DFT results

Task: estimate the r2SCAN result for RuPt3 [P4/nmm].
Answer: states at Fermi level with spin-orbit coupling 1.22 per eV per atom and cohesive energy with spin-orbit coupling 5.40 eV/atom

Q: What does r2SCAN give for K2SeS2O6 [P2_1/c]?
A: The electrons per atom (filled shells, O 2p) is 4.9 and the band centre from the valence band top (filled shells, O 2p) is -3.64 eV.

Q: What does r2SCAN+rVV10 give for La6Sb3P2Te [C2/m] (remark: metallic, and in good metals electrons carry most of the heat)?
A: The bulk over shear modulus is 1.72, the longitudinal sound speed is 4.37 km/s, the transverse sound speed is 2.50 km/s, the mean sound speed is 2.78 km/s, the Debye temperature is 261 K and the minimum lattice thermal conductivity is 0.52 W/(m K).

Task: estimate the HSE06 result for Cs2TiS3 [Cmcm].
Answer: computed band gap 2.23 eV

Q: What does r2SCAN give for SrAgZnSi2 [I-4m2]?
A: The field gradient Vzz (Sr) is 1.84 ×10²¹ V/m², the field gradient's asymmetry (Sr) is 0.00, the quadrupole coupling size (Sr) is 13.6 MHz, the highest NQR line (Sr) is 2.27 MHz, the field gradient Vzz (Ag) is -4.55 ×10²¹ V/m² and the field gradient's asymmetry (Ag) is 0.00.

Task: estimate the r2SCAN result for Sr2Zn3Al2 [C2/m].
Answer: elastic constant (C44) 39.1 GPa, elastic constant (C55) 23.2 GPa, elastic constant (C66) 22.5 GPa, elastic constant (C15) 0.1 GPa, elastic constant (C25) -15.6 GPa and elastic constant (C35) 6.3 GPa

Q: What does r2SCAN give for NaTbS2 [R-3m] (remark: 4f levels left out)?
A: The gap slope with pressure is -45.5 meV/GPa, the computed gap slope with log volume is 2.17 eV, the computed least direct gap slope with log volume is 1.46 eV and the hydrostatic bulk modulus is 47.8 GPa.

Task: estimate the r2SCAN result for Zr4RuRh3 [P4/mmm] (remark: metallic, and in good metals electrons carry most of the heat).
Answer: bulk over shear modulus 5.15, longitudinal sound speed 4.96 km/s, transverse sound speed 1.95 km/s, mean sound speed 2.21 km/s, Debye temperature 253 K and minimum lattice thermal conductivity 0.73 W/(m K)

Q: What does r2SCAN+rVV10 give for C16H19NO [P-1]?
A: The electron effective mass is 9.10 electron masses.

Task: estimate the r2SCAN result for Sr2Rh3Si [R-3m].
Answer: formation energy -0.56 eV per atom

Task: estimate the r2SCAN result for YCuIn [Pmma].
Answer: volume 21.1 Å³ per atom

Task: estimate the r2SCAN shifted to the HSE06 gap result for coesite (SiO2).
Answer: onset of direct absorption at 1 per μm 9.06 eV, computed onset above band gap 1.36 eV, onset of direct absorption at 10 per μm 9.45 eV, direct absorption at 589 nm 0.00 per μm and efficiency of an ideal solar cell 0.5 μm thick by direct absorption 0.0 %

Q: What does r2SCAN+U give for KMn(SO4)2 [C2/m]?
A: The mean Bader basin volume (K) is 20.4 Å³, the mean Bader basin volume (Mn) is 7.8 Å³, the mean Bader basin volume (S) is 3.6 Å³ and the mean Bader basin volume (O) is 15.7 Å³.

Task: estimate the r2SCAN with spin–orbit coupling result for La3Fe2Ga3 [C2/m].
Answer: magnetic anisotropy constant 0.40 MJ/m³, magnetic anisotropy energy 0.23 meV per magnetic atom, magnetic anisotropy field 4.5 T, magnetic hardness parameter 3.18, bound on the energy product 10 kJ/m³ and spin magnetisation 0.22 T

Task: estimate the r2SCAN+U+rVV10 shifted to the HSE06 gap result for NaMnPuCl6 [P-31c].
Answer: refractive index at long wavelengths 1.70, electronic permittivity 2.89, refractive index at 589 nm 1.72, birefringence at long wavelengths 0.042, birefringence at 589 nm 0.046 and Abbe number 49

Task: estimate the HSE06 result for Li4FeRhO6 [C2].
Answer: computed least direct gap 0.78 eV